[HSE06 hybrid DFT] MgBa2B2S6 [C2/m], (100) surface plane, film 5.0 angstroms in thickness: VBM depth below vacuum = 4.80 eV
[PET-OMat-S (machine-learned potential)] HfZr5NbN7 [R3m], neutral Zr vacancy (site 2 of 5), 42-atom cell, from the pure elements: formation energy = 2.57 eV
[r2SCAN meta-GGA] YBiV2O8 [I-4m2]: volume = 13.9 Å^3/atom
[HISS] zirconium vanadium indium carbide Zr3VIn2C2 [P3m1], B_C center (next to 3 V and 3 Zr), 1 out of 8: spin polarisation near the Fermi level = -6.40 %, maximum spin magnetic moment on a single atom = 1.567 μB
[HSE12s] Bi2Sb2S3Se3, nanosheet (remark: doubtful): conduction band minimum below the vacuum level = 4.65 eV
[v2-sregTM] Ca-Ag-Zn compound Ca3Ag2Zn [Cmmm]: DOS within ~0.2 eV of E_F = 0.795 states/eV per atom
[PBEsol+DMFT] Co-Ni-Ag compound Co2NiAg [I4/mmm], (100) surface plane, film 7.1 angstroms in thickness: calculated E_gap = 0.00 eV
[r2SCAN meta-GGA] potassium sodium gold arsenide KNa2Au3As2 [R-3m], Pb_Na center, 1 out of 8: calculated HOMO-LUMO energy gap ΔE_HL = 0.000 eV
[BEEF-vdW] RuRhZnSn [F-43m]: DOS within ~0.4 eV of E_F = 0.396 states/eV per atom
[DFT (PBEsol)] Ca-Ni-Al compound CaNi4Al8 [C2/m], neutral V_Al center (14-fold site), supercell of 26 atoms: DOS within ~0.4 eV of E_F = 0.390 states/eV per atom
[mTASK] CZTS [P-42c], neutral V_Sn center, supercell of 32 atoms: calculated largest gap near E_F = 0.945 eV, calculated HOMO-LUMO energy gap ΔE_HL = 0.000 eV
[HSE06 hybrid DFT] Sc-Nb-Pt-Sn compound ScNbPt2Sn2 [Pmn21]: electron effective mass = 0.70 m₀